Within PBE, NiAsSe (P2<sub>1</sub>3) is found to have a mean density of states in a window of roughly ±0.4 eV centred on E<sub>F</sub> of 0.494 states/eV per atom.
Within LDA, substitutional N on the O site (3-fold site) in Au<sub>2</sub>ZnSiO<sub>4</sub> (P-3m1) (x_N = 6.25%) (remark: doubtful) is found to have a mean density of states in a window of roughly ±0.4 eV centred on E<sub>F</sub> of 0.374 states/eV per atom.
Within PBEsol, a neutral Hf vacancy in Hf<sub>2</sub>Zr<sub>2</sub>MoC<sub>5</sub> (R-3m) (30-atom supercell) is found to have a mean density of states in a window of roughly ±0.4 eV centred on E<sub>F</sub> of 0.286 states/eV per atom.
Within WC, CrFeN<sub>2</sub> (P3m1) is found to have a mean density of states in a window of roughly ±0.4 eV centred on E<sub>F</sub> of 0.740 states/eV per atom, a DOS spin polarization near E<sub>F</sub> of 7.52 % and a highest spin moment of any atom of 1.229 μ_B.
Mo (Im-3m) was studied in SCAN, where its mean density of states in a window of roughly ±0.4 eV centred on E<sub>F</sub> equals 0.592 states/eV per atom.
A sheet of TaPtS3Se was studied in PBE, where its mean density of states in a window of roughly ±0.4 eV centred on E<sub>F</sub> equals 0.479 states/eV per atom.
TiRuO<sub>4</sub> (P-42<sub>1</sub>m) was studied in PBE, where its mean density of states in a window of roughly ±0.4 eV centred on E<sub>F</sub> equals 0.527 states/eV per atom.
Within vdW-DF2, substitutional B on the C site in Ti<sub>2</sub>CN (P4/mmm) (1/8 substitution) is found to have a mean density of states in a window of roughly ±0.4 eV centred on E<sub>F</sub> of 0.302 states/eV per atom.
Within r2SCAN, Mn<sub>3</sub>Co<sub>2</sub>Ni<sub>7</sub> (P2/m) is found to have a mean density of states in a window of roughly ±0.4 eV centred on E<sub>F</sub> of 0.621 states/eV per atom, a DOS spin polarization near E<sub>F</sub> of -42.41 % and a highest spin moment of any atom of 3.548 μ_B.
A neutral Si-on-Sn antisite (next to 4 Ge) in Sn<sub>2</sub>Si<sub>3</sub>Ge<sub>5</sub> (Cm) (30-atom supercell) was studied in PBE+D3(BJ), where its mean density of states in a window of roughly ±0.4 eV centred on E<sub>F</sub> equals 0.065 states/eV per atom.
Within r2SCAN, MnPt2Ni9 (P2/m) is found to have a mean density of states in a window of roughly ±0.4 eV centred on E<sub>F</sub> of 0.947 states/eV per atom, a DOS spin polarization near E<sub>F</sub> of -60.56 % and a highest spin moment of any atom of 3.551 μ_B.
WMoSi<sub>4</sub> (P-1) was studied in r2SCAN, where its mean density of states in a window of roughly ±0.4 eV centred on E<sub>F</sub> equals 0.096 states/eV per atom.
C substituting for N (site 1 of 2) in TaNbN (P31m) (1 in 9) was studied in PBEsol, where its mean density of states in a window of roughly ±0.4 eV centred on E<sub>F</sub> equals 0.359 states/eV per atom.
A neutral Li vacancy (14-fold site) in Li<sub>2</sub>Ga (Cmcm) (36-atom supercell) was studied in LAK, where its mean density of states in a window of roughly ±0.4 eV centred on E<sub>F</sub> equals 0.240 states/eV per atom.
Within LDA, substitutional In on the Na site in NaSn<sub>5</sub> (P-42<sub>1</sub>m) (1/4 substitution) is found to have a mean density of states in a window of roughly ±0.4 eV centred on E<sub>F</sub> of 0.259 states/eV per atom.
A neutral N-on-C antisite in Hf<sub>4</sub>CN<sub>3</sub> (Pm-3m) (32-atom supercell) was studied in PBE, where its mean density of states in a window of roughly ±0.4 eV centred on E<sub>F</sub> equals 0.292 states/eV per atom.